Simulation summary

We ran PET-MAD-S 1.6 (machine-learned potential) on HgMgPb₂Te₄ [Cmmm] and found that its lowest Γ-point phonon frequency excluding acoustic modes (imaginary reported as negative) is -46.85 cm⁻¹. We ran MACE-MPA-0 (machine-learned potential) on In₂ScZn [P4/mmm] and found that its lowest Γ-point phonon frequency excluding acoustic modes (imaginary reported as negative) is 81.67 cm⁻¹. When InN₂Sc₃ [P6₃/mmc] is calculated with PET-OMat-S (machine-learned potential), the lowest Γ-point phonon frequency excluding acoustic modes (imaginary reported as negative) is 51.88 cm⁻¹. When O₃PbZn₂ [Immm] is calculated with DFT (LDA), the lowest Γ-point phonon frequency excluding acoustic modes (imaginary reported as negative) is -114.3 cm⁻¹. When Al₂CSr₄ [I4₁/amd] is calculated with SevenNet-l3i5 (machine-learned potential), the lowest Γ-point phonon frequency excluding acoustic modes (imaginary reported as negative) is 39.25 cm⁻¹. We ran vdW-DF2 on C₂SiZr [P4̄m2] and found that its lowest Γ-point phonon frequency excluding acoustic modes (imaginary reported as negative) is 232.4 cm⁻¹. We ran SG4 on ZrNbMnFe [F-43m] and found that its lowest Γ-point phonon frequency excluding acoustic modes (imaginary reported as negative) is 218.6 cm⁻¹. We ran PET-MAD-S 1.6 (machine-learned potential) on Al₄As₄B₃Sb₃ [R3m] and found that its lowest Γ-point phonon frequency excluding acoustic modes (imaginary reported as negative) is 37.84 cm⁻¹.